compound & case & functional & remark & result \\
\hline
a-GeSe₂ & reaction Ge-Se + HCl → Ge-Cl + H-Se of one molecule with one Ge-Se bond, for one representative 2.36 Å Ge–Se bond, attacked Ge coordinated by 4 Se, leaving Se by 2 Ge, Ge–Se–Ge angle 102° & rev-vdW-DF2 on r2SCAN+rVV10 geometries & barely checked against measurements; a learned potential made the glass; probably about 0.2 eV too low, to judge by coupled cluster on molecules & transition-state energy relative to the gas-phase molecule and pristine glass 0.93 eV; reaction barrier measured from the molecule's most stable state beside the bond 0.53 eV \\
a-HfSiO₄ & reaction Hf-O + H2S → Hf-SH + H-O of one molecule with one Hf-O bond, for cleavage of one 2.09 Å bond selected for a low transition-state energy, where the attacked Hf has 6 O neighbors and the departing O has 3 Hf neighbors, with angles of 97° and 151° to the bond at that O & r2SCAN+rVV10 & barely checked against measurements; a learned potential made the glass; other bonds change too; probably about 0.2 eV too low, to judge by coupled cluster on molecules; the search is unsure in glasses with a metal; the attacked bond doesn't fully break & transition-state energy relative to the gas-phase molecule and pristine glass -0.27 eV; reaction barrier measured from the molecule's most stable state beside the bond 0.80 eV \\
amorphous WO3 & reaction W-O + HBr → W-Br + H-O of one molecule with one W-O bond, mean over 2 typical bonds & rev-vdW-DF2 on r2SCAN+rVV10 geometries & barely checked against measurements; a learned potential made the glass; its cells are open ones, with large voids; probably about 0.2 eV too low, to judge by coupled cluster on molecules; the search is unsure in glasses with a metal; many such bonds gave no path; at some sites the attacked bond doesn't fully break & transition-state energy relative to the gas-phase molecule and pristine glass 0.43 eV \\
a-SrTiO₃ & reaction Sr-O + H2 → Sr-H + H-O of one molecule with one Sr-O bond, 3 typical bonds, averaged & rev-vdW-DF2 on r2SCAN+rVV10 geometries & barely checked against measurements; a learned potential made the glass; probably about 0.2 eV too low, to judge by coupled cluster on molecules; the search is unsure in glasses with a metal; reducing the cations instead may be far more favourable; many such bonds gave no path; at some sites the attacked bond doesn't fully break & transition-state energy relative to the gas-phase molecule and pristine glass 1.75 eV \\
a-Si₂N₂O & reaction Si-O + CH3OH → Si-OCH3 + H-O of one molecule with one Si-O bond, min. found across such bonds & PBE0-D3(BJ) on r2SCAN+rVV10 geometries & barely checked against measurements; a learned potential made the glass; probably about 0.2 eV too low, to judge by coupled cluster on molecules; the attacked bond doesn't fully break & transition-state energy relative to the gas-phase molecule and pristine glass -0.08 eV \\
a-LaAlO₃ & reaction Al-O + H2S → Al-SH + H-O of one molecule with one Al-O bond, for one 1.73 Å Al–O bond chosen for a low-energy transition state, attacked Al bonded to 4 O, leaving O bonded to 2 Al and 1 La at 114° and 138° to that bond & PBE0-D3(BJ) on r2SCAN+rVV10 geometries & barely checked against measurements; a learned potential made the glass; other bonds change too; probably about 0.2 eV too low, to judge by coupled cluster on molecules; the search is unsure in glasses with a metal; the attacked bond doesn't fully break; includes a lasting rearrangement of the glass & transition-state energy relative to the gas-phase molecule and pristine glass 0.83 eV \\
a-Si₄O₅N₂ & reaction Si-O + HBr → Si-Br + H-O of one molecule with one Si-O bond, min. found across such bonds & rev-vdW-DF2 on r2SCAN+rVV10 geometries & barely checked against measurements; a learned potential made the glass; probably about 0.2 eV too low, to judge by coupled cluster on molecules & transition-state energy relative to the gas-phase molecule and pristine glass 0.00 eV \\
a-C:H network whose H atomic fraction is 36% (represented by C₉₆H₅₄) & reaction C=C + HBr → C(Br)-CH of one molecule with one C=C bond, at one 1.37 Å bond picked for a low product, with the attacked C bonded to 1 H and 2 C, and the double bond's other C to 3 C at angles of 108° and 127° to the bond & r2SCAN on r2SCAN+rVV10 geometries & barely checked against measurements; the glass is a bond-switching model; probably about 0.2 eV too low, to judge by coupled cluster on molecules; the highest of 2 saddles & transition-state energy relative to the gas-phase molecule and pristine glass 1.60 eV \\